Computed values

Calculations on NaY2ScS4 [C2/m] (uniaxially strained by +3% along [010], zero transverse strain) with r²SCAN (remark: doubtful: the average over energy may be far from the value at the Fermi level itself, and can even change the other way) yield a density of states within about 0.2 eV of the Fermi level of 0.353 states/eV per atom.
Calculations on C15 LaNi2 [Fd-3m] (under biaxial strain of +1.5% in the (111) plane) with PBE yield a density of states within about 0.2 eV of the Fermi level of 0.589 states/eV per atom, an energy relative to the unstrained cell of 3.218 meV/atom and a mean in-plane stress, positive in tension of 2.013 GPa.
With PBE, we obtain for Ti3CN2 [Immm] (-2.4% biaxial strain in the (001) plane, other dimensions held) a density of states within about 0.2 eV of the Fermi level of 0.344 states/eV per atom, an energy relative to the unstrained cell of 25.21 meV/atom and a mean in-plane stress, positive in tension of -18.01 GPa.
With PBE, we obtain for Be3InPAs2 [P-6m2] a density of states within about 0.2 eV of the Fermi level of 0.293 states/eV per atom.
Calculations on PbSn [I-4m2] (at 4 GPa) with LDA yield a density of states within about 0.2 eV of the Fermi level of 0.525 states/eV per atom and a mean Fermi velocity of 12.32 10⁵ m/s.
With PW91, we obtain for TiAl3-type TaGa3 a density of states within about 0.2 eV of the Fermi level of 0.190 states/eV per atom and a mean Fermi velocity of 4.307 10⁵ m/s.
With BLYP, we obtain for PdPtNi2Si4 [Pm] a density of states within about 0.2 eV of the Fermi level of 0.303 states/eV per atom.
With PBE+SOC, we obtain for AuZn [P63/mmc] a density of states within about 0.2 eV of the Fermi level of 0.253 states/eV per atom.
With PBE, we obtain for PtPb4 [Ccce] (constrained to the PtSn4 lattice) a density of states within about 0.2 eV of the Fermi level of 0.442 states/eV per atom.
With r²SCAN, we obtain for tetragonal ZrAl3 (under biaxial strain of +3% in the (001) plane) a density of states within about 0.2 eV of the Fermi level of 0.282 states/eV per atom, an energy relative to the unstrained cell of 24.23 meV/atom and a mean in-plane stress, positive in tension of 7.019 GPa.
Calculations on Co2NiSi6 [P-3m1] (-3.6% biaxial strain in the (0001) plane, other dimensions held) with PBEsol yield a density of states within about 0.2 eV of the Fermi level of 0.228 states/eV per atom, an energy relative to the unstrained cell of 49.56 meV/atom and a mean in-plane stress, positive in tension of -19.10 GPa.
Calculations on Si2GeC [Cm] with PBEsol yield a density of states within about 0.2 eV of the Fermi level of 0.138 states/eV per atom.
Calculations on body-centered cubic Mo with LDA (remark: doubtful) yield a density of states within about 0.2 eV of the Fermi level of 0.637 states/eV per atom.
With WC, we obtain for HfTiGe2 [Pmma] (ε_[001] = -2.4%, uniaxial) a density of states within about 0.2 eV of the Fermi level of 0.487 states/eV per atom.
With PBEsol, we obtain for TiPdGe [P-62m] a density of states within about 0.2 eV of the Fermi level of 0.490 states/eV per atom.
Calculations on Ti4AlSi3 [Pm] (under biaxial strain of -1.6% in the (010) plane) with LAK yield a density of states within about 0.2 eV of the Fermi level of 0.496 states/eV per atom.
With r2SCAN+rVV10, we obtain for AuIn4 [C2/m] (ε_[010] = -1.6%, uniaxial) a density of states within about 0.2 eV of the Fermi level of 0.375 states/eV per atom.
With vdW-DF-cx, we obtain for TaWRh6 [P4/mmm] a density of states within about 0.2 eV of the Fermi level of 0.571 states/eV per atom.
Calculations on LiCdAuSn [F-43m] (constrained to the LiInAuSn lattice) with LDA yield a density of states within about 0.2 eV of the Fermi level of 0.271 states/eV per atom.
Calculations on CrMnP2 [P-3m1] with PBE yield a density of states within about 0.2 eV of the Fermi level of 0.616 states/eV per atom, a mean Fermi velocity of 2.802 10⁵ m/s, a spin polarisation near the Fermi level of -7.20 % and a largest spin moment on one atom of 1.597 μB.
With PBE, we obtain for TiHfCN [P4/mmm] (under biaxial strain of -1% in the (001) plane) a density of states within about 0.2 eV of the Fermi level of 0.310 states/eV per atom, a mean Fermi velocity of 6.432 10⁵ m/s, an energy relative to the unstrained cell of 4.158 meV/atom and a mean in-plane stress, positive in tension of -6.102 GPa.
With PBE, we obtain for B1 CdTe a density of states within about 0.2 eV of the Fermi level of 0.427 states/eV per atom and a mean Fermi velocity of 5.538 10⁵ m/s.
With LDA, we obtain for Fe3SO6 [R3] (at 15 GPa) a density of states within about 0.2 eV of the Fermi level of 0.773 states/eV per atom, a spin polarisation near the Fermi level of -54.88 % and a largest spin moment on one atom of 3.101 μB.
Calculations on TiVGe4 [F222] (ε_[010] = +2%, uniaxial) with PBEsol yield a density of states within about 0.2 eV of the Fermi level of 0.462 states/eV per atom, an energy relative to the unstrained cell of 4.278 meV/atom and a uniaxial stress, positive in tension of 4.566 GPa.
With r2SCAN+rVV10, we obtain for MoTa2NbC4 [Pmm2] (at 5 GPa) a density of states within about 0.2 eV of the Fermi level of 0.582 states/eV per atom.
Calculations on PtAu [R-3m] (under biaxial strain of -0.8% in the (0001) plane) with PBE yield a density of states within about 0.2 eV of the Fermi level of 0.544 states/eV per atom and a mean Fermi velocity of 6.718 10⁵ m/s.
Calculations on TmAu [Pm-3m] (constrained to the TmHg lattice) with PBE+D3+U (remark: doubtful: the average over energy may be far from the value at the Fermi level itself, and can even change the other way) yield a density of states within about 0.2 eV of the Fermi level of 4.121 states/eV per atom, a mean Fermi velocity of 1.242 10⁵ m/s and a spin polarisation near the Fermi level of -84.53 %.
With LDA, we obtain for PtNi2 [I4/mmm] a density of states within about 0.2 eV of the Fermi level of 1.713 states/eV per atom, a mean Fermi velocity of 2.705 10⁵ m/s, a spin polarisation near the Fermi level of -67.02 % and a largest spin moment on one atom of 0.703 μB.
With PBE, we obtain for Ti3Nb3C4 [P3m1] (constrained to the Ti3V3C4 lattice) a density of states within about 0.2 eV of the Fermi level of 0.468 states/eV per atom.
Calculations on CaLaNi2O6 [Fm-3m] with PBEsol (remark: doubtful) yield a density of states within about 0.2 eV of the Fermi level of 0.749 states/eV per atom and a spin polarisation near the Fermi level of -48.32 %.
Calculations on VNbO4 [Cmmm] with PBE yield a density of states within about 0.2 eV of the Fermi level of 0.557 states/eV per atom, a spin polarisation near the Fermi level of 84.53 % and a largest spin moment on one atom of 1.596 μB.
With PBE, we obtain for Zr2NiZnGe2 [Immm] a density of states within about 0.2 eV of the Fermi level of 0.410 states/eV per atom.